Crystal, Space group, Case, Method, Remark, Result
gaseous Fe(CO)4(OH2), -, name: aquatetracarbonyliron, ωB97M-V//ωB97X-D3(BJ), -, Fe(3d) character of the attached electron's orbital after anion fragmentation 52 %; C(2p) character of the attached electron's orbital after anion fragmentation 25 %; O(2p) character of the attached electron's orbital after anion fragmentation 16 %; RMS orbital radius r_rms of the additional electron in the fragmented negative ion 1.6 Å
a-SiO2 with 4.1 OH/nm², -, "etch step (*O)3Si(OH) + H2O(g) + H2O(g) → (*O)2Si(OH)2 + *OH + H2O(g) (H2O breaking the Si-O back bond, with a second H2O as the proton's relay), at a site where one Si atom starts bonded to O at 1.59, O at 1.61, O at 1.64, O at 1.65 Å, 1.45 nm² cell", r2SCAN+rVV10, "not checked against measurements; a better way to the gas may need less; one patch of a glass that a learned potential made; one site of one small amorphous model; the surface is metastable, as it has a lower form", product desorption energy 0.73 eV
an extra Sn atom in organosilicate glass (SiCOH) with CH2 as a quarter of its bridges, -, "charge 0, mean over cells", r2SCAN meta-GGA, the glass is a bond-switching model, atoms-in-molecules charge of Sn at the migration TS 0.57 e; saddle-point net spin moment for migration 0 Bohr magnetons; closest-atom distance from Sn in the transition-state configuration for migration 1.91 Å; E_strain of the glass (transition state of migration) 2.98 eV
gas-phase reaction GaEtCl2 → GaEtCl + Cl, -, -, CCSD(T)//PBE0-D3(BJ), not checked against measurements, ΔH_diss(298 K) of the bond 424.7 kJ mol⁻¹
aqueous oxidation of the Si-Si bond of Si(OSiH3)(SiH3)(OH)-SiH3 (a cluster model of silicon with oxygen) by H2O2, -, "3 further explicit waters, etchant at 1 mol/L, multistep oxidation", ωB97M-V/C-PCM//B3LYP-D4, this method missed its lab check; the change with temperature is unreliable, decadic logarithm of the Eyring–Polanyi rate per bond in s⁻¹ at 80 °C with etchant at 1 mol dm⁻³ -3.4
monoclinic gallia, -, "As at the O position, on the O site with 4 Ga neighbours at a mean 2.01 Å, net spin 0 μB at charge +5 and 1 μB at charge +4", DD-r2SCAN, it has rearranged away from the named sites; the same atoms are lower as another defect; one charge is never the lowest (negative U); an unsure charge correction, (4+/5+) transition level above the valence band 3.08 eV; (4+/5+) transition level below the conduction band 2.46 eV
Mo(110) slab with a p(2×1) array of O adatoms in threefold-coordinated hollows (½ monolayer), -, "O atom (bonded to H and O; donating an H bond to O) of intact adsorbed H2O2, coverage 0.89 per nm²", RPBE ΔSCF on r2SCAN+rVV10 geometries, "at best metastable, as a reacted form is lower", Fermi-referenced O 1s XPS binding energy calibrated to a single measured peak 532.60 eV
the reaction CH4* → CH3* + H* on Co(0001), -, -, harmonic transition-state theory on rev-vdW-DF2, this method missed its lab check on barriers, "log10 of the forward rate constant in s⁻¹ at 200 °C 3.0; log10 of the forward rate constant in s⁻¹ at 300 °C 4.4; log10 of the forward rate constant in s⁻¹ at 400 °C 5.4; log10 of the site-normalized backward rate constant in s⁻¹ at unit coverages, 300 °C 4.6; log10 γ at 300 °C, γ = reaction probability per gas-surface collision -7.1"
cubic gallium monophosphide, -, C at the Ga position, r2SCAN with HSE06 band edges, this method missed its lab check, highest thermodynamically stable charge state 1 e
SiI2 adsorbed on Si-terminated ZrSi2(021) (axes c < a < b), -, -, optB88-vdW//rev-vdW-DF2, the same calculation in rev-vdW-DF2 missed its lab check, "E_ads (negative if bound) -2.45 eV; ΔE_form with HI, SiH4 and H2 gases as the energy reference -2.57 eV"
SiBr/t-MoSi2(112) (Si-terminated), -, -, r2SCAN+rVV10//rev-vdW-DF2, the same calculation in rev-vdW-DF2 missed its lab check; the surface itself rearranges, "ΔE_form with SiH4, HBr and H2 gases as the energy reference -1.19 eV"
indium gallium zinc oxide, No. 10, "N at the O position, Ga and Zn ordered in rows, charge 0, spin 1/2, on the O site with 2 Ga and 2 Zn at a mean 2.03 Å, about Cs symmetry, nucleus: Zn with 4 O at 1.95 to 1.99 Å, 2.5 Å from the atom with the most spin", DD-PBE0 on HSE06 geometries, the isotropic part lacks core polarization, isotropic hyperfine coupling constant of ⁶⁷Zn -16.5 MHz; axial hyperfine parameter b(⁶⁷Zn) (where A∥ = a + 2b) 2.49 MHz